Calculated properties

According to hybrid DFT (HSE06), Be3Zn3TeSe5 (No. 8) has a bulk modulus of 66 GPa. According to PET-OMat-S (machine-learned potential), Ag2InGaO4 (Pmma) has a bulk modulus of 116 GPa. At the PET-OMat-S (machine-learned potential) level, Ge5S2Se2Te (No. 160) shows a bulk modulus of 34 GPa. At the PET-OMAD-S (machine-learned potential) level, LaYV2O8 (No. 119) shows a bulk modulus of 114 GPa. At the DFT-PBEsol level, In5Ga2As7 (No. 119) shows a bulk modulus of 59 GPa. At the DFT-PBEsol level, MgPbF6 (No. 225) shows a bulk modulus of 72 GPa. According to DFT (r2SCAN), BiCuOTe (No. 129) has a bulk modulus of 76 GPa. At the DFT-PBEsol level, Lu2PtAg (No. 123) shows a bulk modulus of 106 GPa. At the DFT-PBEsol level, RhPtRuAl3 (No. 99) shows a bulk modulus of 213 GPa. According to DFT-PBEsol, RbK2LaBr6 (No. 146) has a bulk modulus of 12 GPa. According to DFT (LDA), Re3Ga (No. 225) has a bulk modulus of 331 GPa. According to DFT-PBEsol, NbW2Mo5 (No. 139) has a bulk modulus of 280 GPa. At the MACE-MPA-0 (machine-learned potential) level, Ti6InSn (P-6m2) shows a bulk modulus of 116 GPa. According to MACE-MPA-0 (machine-learned potential), Al3BAs3Sb (P3m1) has a bulk modulus of 73 GPa. According to DFT-PBEsol, Mg2NiAu4 (No. 139) has a bulk modulus of 119 GPa. According to PET-OMat-S (machine-learned potential), Hf2CoN (No. 63) (remark: doubtful: the cell is unstable against strain in DFT) has a bulk modulus of 180 GPa. At the DFT (r2SCAN) level, Cs2NiBr5 (I4mm) shows a bulk modulus of 11 GPa. According to PET-MAD-S 1.6 (machine-learned potential), Rh2Cu3 (No. 166) has a bulk modulus of 165 GPa. At the PET-OMAD-S (machine-learned potential) level, CsKGa2S4 (No. 97) shows a bulk modulus of 28 GPa. According to PET-OMat-S+D3(BJ) (machine-learned potential), AlB4N5 (No. 160) has a bulk modulus of 318 GPa. According to DFT-PBEsol, CGe8Si3 (No. 156) has a bulk modulus of 81 GPa. According to DFT (r2SCAN), GdAuF6 (No. 148) (remark: doubtful: it relaxed to a cell whose proportions differ from the given one's by over 8%) has a bulk modulus of 17 GPa. According to DFT-PBEsol, Y3PdAg2 (No. 164) has a bulk modulus of 84 GPa. According to DFT-PBEsol, MgCdZn2O4 (No. 160) has a bulk modulus of 124 GPa. According to DFT-PBEsol, Ti3In2Al (No. 123) has a bulk modulus of 113 GPa. According to DFT-PBEsol, CaMg5As4 (No. 164) has a bulk modulus of 55 GPa. At the PBE0 level, MgY2ZrN4 (I-42m) shows a bulk modulus of 121 GPa. According to MACE-MPA-0 (machine-learned potential), Ba4PN (P2/m) has a bulk modulus of 16 GPa. At the PET-OMAD-S (machine-learned potential) level, Sc2C (No. 166) shows a bulk modulus of 68 GPa. Measurements on Ir (fcc, Fm-3m) find a bulk modulus of 358 GPa. According to DFT (r2SCAN), hcp Ir (No. 194) has a bulk modulus of 376 GPa. According to DFT-PBEsol, BaGaPO (No. 156) has a bulk modulus of 66 GPa. At the PET-OMat-S (machine-learned potential) level, ZrTiC2 (No. 164) shows a bulk modulus of 230 GPa.